Σ3 (112)[1-10] symmetric tilt grain boundary of CsCl-structured NiAl with substitutional Ta on Al sites, solute concentration per unit boundary area: 1.24 nm⁻² by PBEsol + Landauer transport (remark: the same calculation in r2SCAN missed its lab check on pure metals' clean boundaries; may not be converged) => change in specific resistance relative to the clean grain boundary 0.194 fΩ m², RA 0.475 fΩ m², ⟨R⟩, average electron reflection probability 33.3 %, ballistic Landauer conductance per unit area 0.7009 ×10¹⁵ S/m²
lone Cu adatom at a B-type step edge on the Cu(111) surface by transition-state theory on r2SCAN+rVV10 (remark: this method missed its lab check on barriers) => hop frequency per pathway along the bottom of the step at 25 °C 3.2e+06 s⁻¹, hop frequency per pathway along the bottom of the step at 100 °C 4.8e+07 s⁻¹, hop frequency per pathway along the bottom of the step at 250 °C 1.1e+09 s⁻¹, hop frequency per pathway along the bottom of the step at 400 °C 5.9e+09 s⁻¹
Mg/Ta co-substituted rutile TiO2 (4 Mg and 8 Ta per 12 f.u., each replacing one Ti), lowest-energy configuration found, zero stress, space group P42/mnm, axes of the ideal rutile cell with a ≤ b by LDA (remark: the same calculation in r2SCAN+rVV10 missed its lab check; undoped rutile TiO2 comes out much too soft) => soft-mode wavenumber along a 219 1/cm, frequency of the b-polarised soft phonon 219 1/cm, ω_soft (E ∥ c) 297 1/cm, soft-mode fraction of the ionic dielectric tensor component ε_ion,aa 0.74, relative weight of the soft mode in the phonon part of the permittivity (E ∥ b) 0.74, ratio of the soft-mode dielectric strength to the ionic permittivity along c 0.91
amorphous oxide with a metal composition of In:Ga:Zn = 1:3:2, Ga atom (with a share of the trapped electrons; neighbours O at 1.90, 1.92 and 1.93 Å; nearest metal Ga at 2.57 Å; 1.55 Å from the defect) at an O vacancy (charge 0; the missing O was bonded to 2 Ga and 1 Zn; nearest metals Ga at 1.5 Å, Ga at 1.8 Å, Zn at 2.7 Å, Ga at 3.4 Å and Zn at 3.5 Å) by r²SCAN (remark: not checked against measurements; a learned potential made the glass; with the core hole its sign may differ) => Ga 1s binding energy shift in the initial-state approximation, relative to the Ga mean in the pristine film 0.16 eV, initial-state gallium 1s core-electron binding energy minus that of the same atom without the defect 0.47 eV